1. 6-atom Mg cluster on clean beta-phase Si₃N₄(0001), most stable isomer lying flat on the surface: r2SCAN+rVV10 (remark: the surface is metastable, as it has a lower form; the flat form isn't level) shortest Mg-Mg internuclear distance in the cluster 2.95 Å, shortest bond length to surface N 2.04 Å, overall charge state of the cluster from Bader charge analysis 8.98 e, cluster-projected net spin moment, Hirshfeld scheme 0.7 μB, cluster–support adhesion energy, E_adh (gas-phase cluster fixed in the adsorbed geometry as reference, positive for binding) 18.12 eV
2. a 3-atom Mg cluster on TiN(111), with a full layer of NH in the places of the next N, lowest heaped or upright form: r2SCAN+rVV10 (remark: an idealized termination) shortest Mg-Mg internuclear distance in the cluster 3.13 Å, shortest bond length to surface N 2.09 Å, overall charge state of the cluster from Bader charge analysis 2.21 e, cluster-projected net spin moment, Hirshfeld scheme 0.0 μB, cluster–support adhesion energy, E_adh (gas-phase cluster fixed in the adsorbed geometry as reference, positive for binding) 4.11 eV
3. a 3-atom Mg cluster on monolayer h-BN, lowest flat-lying form: r2SCAN+rVV10 shortest Mg-Mg internuclear distance in the cluster 3.20 Å, shortest bond length to surface N 3.64 Å, overall charge state of the cluster from Bader charge analysis 0.14 e, cluster-projected net spin moment, Hirshfeld scheme 0.0 μB, cluster–support adhesion energy, E_adh (gas-phase cluster fixed in the adsorbed geometry as reference, positive for binding) 0.43 eV
4. Mg_3/θ-TaN(0001):NH (1 ML, on the next N sites), most stable isomer lying flat on the surface: PBEsol (remark: an idealized termination) shortest Mg-Mg internuclear distance in the cluster 2.95 Å, shortest bond length to surface N 2.05 Å, overall charge state of the cluster from Bader charge analysis 3.52 e, cluster-projected net spin moment, Hirshfeld scheme 0.0 μB, cluster–support adhesion energy, E_adh (gas-phase cluster fixed in the adsorbed geometry as reference, positive for binding) 4.31 eV
5. adsorbed Mg cluster of size n = 6 on Mo(110), most stable isomer lying flat on the surface: r2SCAN+rVV10 shortest Mg-Mg internuclear distance in the cluster 3.06 Å, shortest bond length to surface Mo 2.77 Å, overall charge state of the cluster from Bader charge analysis 6.51 e, cluster-projected net spin moment, Hirshfeld scheme 0.0 μB, cluster–support adhesion energy, E_adh (gas-phase cluster fixed in the adsorbed geometry as reference, positive for binding) 12.76 eV